Computed values

We ran r2SCAN meta-GGA on Ca₆AgIn₂(100) surface (P4₂/mnm) and found that its work function is 2.50 eV.
When TlGa₃Al₄I₁₆ (P2) is calculated with r2SCAN meta-GGA, the density is 4.18 g/cm³, the energy above competing phases is 6 meV/atom and the cohesive energy is 2.57 eV/atom.
We ran r2SCAN+U on vanadium(V) oxide (V₂O₅) (Cc) and found that its shear modulus is 25 GPa and its Young's modulus is 60 GPa.
We ran r2SCAN+rVV10 on NiPSe (Pbcn) and found that its shear modulus is 47 GPa and its Young's modulus is 114 GPa.